Computed values

crystal	symmetry	system	theory	remark	result
IrK2O4	C2/m, No. 12	-	PBEsol	without LO-TO splitting	maximum zone-center phonon frequency (no LO-TO splitting) 754 cm^-1
AgCoCu (110) surface	C2/m, No. 12	film thickness 10.1 Å	r2SCAN+rVV10	doubtful: it includes the strain energy of another functional's geometry	specific surface energy 1.75 J/m²
AuMgNNi2	P4/mmm, No. 123	Co incorporated on the Mg sublattice (Co_Mg), 1 of 6 replaced	PBEsol	-	density of states within about 0.4 eV of the Fermi energy 0.756 states/eV per atom; near-EF spin polarization -10.82 %; net spin magnetization integrated over the cell 0.918 μ_B; largest local spin magnetic moment μ_spin 0.779 μ_B
Ti2Rh	I4/mmm	(001) surface, 19.4 Å film	r2SCAN-L	-	WF 4.11 eV
BiNOTh2	I-4m2, No. 119	-	PBE0	-	computed band gap 1.48 eV
Cu2Pd2Sn (010) surface	C2/m, No. 12	film thickness 8.0 Å	r2SCAN+SOC	-	WF 4.67 eV
D022 VPd3	I4/mmm	(100) surface, 5.7 Å film	MEAM (force field)	not the ground state	specific surface energy 2.18 J/m²
Hf3S2Se6Zr	Pm, No. 6	sheet, thickness 1 layer	TPSS	doubtful	average electron effective mass 0.38 m0
Li3NaO4	Cm, No. 8	-	PBEsol	-	mean clamped-ion dielectric constant 2.789; n∞ (orientational average) 1.670
AgIn3P2Te2	P-4m2, No. 115	Ge incorporated on the In sublattice (Ge_In) (next to 2 P and 2 Te), 1 of 12 replaced	PBEsol	-	ΔE_sub 1.05 eV
OZr4	Pm-3m, No. 221	S incorporated on the O sublattice (S_O), 1 of 7 replaced	r2SCAN	-	ΔE_sub 2.77 eV
dibarium trisilicate (100) surface	P2_1/c, No. 14	film thickness 12.4 Å	PBEsol+D3(BJ)	doubtful: it includes the strain energy of another functional's geometry	specific surface energy 0.84 J/m²